With HSE06 hybrid DFT, we obtain for neutral V_Ru in RuMg2H6 in Fm-3m, #225 (72-atom cell, from the pure elements) (remark: doubtful: it includes the strain energy of another functional's geometry) a formation energy of 8.6 eV.
With AM05, we obtain for neutral Sn_Sc in Sn2Sc6O in P-3m1, #164 (27-atom cell, from the pure elements) (remark: doubtful: it includes the strain energy of another functional's geometry) a formation energy of 0.6 eV.
Calculations on neutral Co_i in CoMg in Fd-3m, #227 (24-atom cell, Mg-rich) with DFT (PBEsol) yield a formation energy of 1.8 eV.
Calculations on neutral V_Pd (next to 4 Nb and 8 Pd) in Pd6NbCa in P4/mmm, #123 (32-atom cell, from the pure elements) with HSE06 hybrid DFT (remark: doubtful: it includes the strain energy of another functional's geometry) yield a formation energy of 2.1 eV.
Calculations on neutral Pt_S (site 3 of 6) in Pt3Nb2S6Se4 in P3m1, #156 (45-atom cell, from the pure elements) with optB88-vdW (remark: doubtful: it includes the strain energy of another functional's geometry) yield a formation energy of 1.1 eV.
With r2SCAN meta-GGA, we obtain for neutral V_Mo (site 1 of 4) in ordered W0.125Mo0.875 in P4/mmm, #123 (32-atom cell, W-rich) (remark: doubtful) a formation energy of 3.1 eV.
Calculations on neutral V_Te in ordered PbS0.75Te0.25 in Amm2, #38 (32-atom cell, from the pure elements) with MS2 (remark: doubtful: it includes the strain energy of another functional's geometry) yield a formation energy of 2.1 eV.
Calculations on neutral V_Cu in GaCuSiO4 in I2_12_12_1, #24 (28-atom cell, from the pure elements) with r2SCAN+rVV10 (remark: doubtful: it includes the strain energy of another functional's geometry) yield a formation energy of -0.4 eV.
Calculations on neutral Al_Rh (12-fold site) in AlRh3 in P4/mbm, #127 (32-atom cell, Al-rich) with MACE-MPA-0 (machine-learned potential) yield a formation energy of -1.7 eV.
Calculations on a neutral Ir vacancy (site 4 of 4) in Nb2Ir9Rh in P4/mmm (48-atom cell, from the pure elements) with HSE06 hybrid DFT (remark: doubtful: it includes the strain energy of another functional's geometry) yield a formation energy of 2.9 eV.
Calculations on neutral H_i in SnIn2CaO6 in R3, #146 (30-atom cell, from the pure elements) with DFT (PBEsol) yield a formation energy of 0.7 eV.
Calculations on neutral S_i in In2S5 in Cc, #9 (28-atom cell, In-rich) with AM05 (remark: doubtful: it includes the strain energy of another functional's geometry) yield a formation energy of 1.8 eV.
Calculations on neutral V_K (site 1 of 2) in alpha-potassium tetrabromozincate (28-atom cell, from the pure elements) with MACE-MPA-0 (machine-learned potential) yield a formation energy of 3.6 eV.
Calculations on neutral H_i in zinc telluride in P-3m1, #164 (36-atom cell, Zn-rich) with DFT-LDA (remark: doubtful: it includes the strain energy of another functional's geometry) yield a formation energy of 1.3 eV.
With r2SCAN meta-GGA, we obtain for a neutral Ga vacancy (site 2 of 2) in LiAgGa2Se4 in I-4 (32-atom cell, from the pure elements) a formation energy of 4.6 eV.
Calculations on neutral Si_Pt (7-fold site) in Pt3Zr2Si4 in P2_1/c, #14 (36-atom cell, from the pure elements) with r2SCAN meta-GGA yield a formation energy of 2.3 eV.
Calculations on a neutral Al interstitial in Hf2CoCu3Al2 in P3m1 (32-atom cell, from the pure elements) with r2SCAN meta-GGA yield a formation energy of 0.3 eV.
Calculations on neutral Ga_i in Ga2Zn2Ca2Sr in R-3m, #166 (28-atom cell, from the pure elements) with HSE06 hybrid DFT (remark: doubtful: it includes the strain energy of another functional's geometry) yield a formation energy of -0.1 eV.
Calculations on a neutral Cu vacancy (next to 9 Cu and 3 Rh) in RhCu5 in R32 (24-atom cell, Cu-rich) with SevenNet-0 (machine-learned potential) yield a formation energy of 1.2 eV.
With TM, we obtain for neutral Ti_i in indium titanate in Cmcm, #63 (32-atom cell, from the pure elements) (remark: doubtful: it includes the strain energy of another functional's geometry) a formation energy of -0.2 eV.
Calculations on neutral V_Fe (site 1 of 3) in Ga3Fe5 in Cmmm, #65 (32-atom cell, Fe-rich) with PET-OMat-S (machine-learned potential) yield a formation energy of 1.2 eV.
Calculations on neutral S_Mo (next to 5 S and 1 Se) in Mo3TiS7Se in Pm, #6 (24-atom cell, from the pure elements) with r2SCAN meta-GGA (remark: doubtful: it includes the strain energy of another functional's geometry) yield a formation energy of 6.0 eV.
With r2SCAN+SOC, we obtain for neutral V_Ge (site 9 of 12) in SnGe12Si in R3m, #160 (42-atom cell, from the pure elements) (remark: doubtful) a formation energy of 2.8 eV.
Calculations on neutral V_N (next to 4 Ga) in Ga3BN2P2 in P3m1, #156 (32-atom cell, from the pure elements) with HSE06 hybrid DFT (remark: doubtful: it includes the strain energy of another functional's geometry) yield a formation energy of 2.5 eV.